DFT results

| Crystal | Space group | System | Functional | DOS near E<sub>F</sub> (about ±0.2 eV) [states/eV per atom] | Strain energy [meV atom⁻¹] | Average in-plane stress (tensile positive) [GPa] |
|---|---|---|---|---|---|---|
| LaInSi<sub>2</sub> | P-3m1, #164 | (11-20) plane strained biaxially by -4.5%, remaining dimensions unchanged | r2SCAN | 0.272 | 53.99 | -8.965 |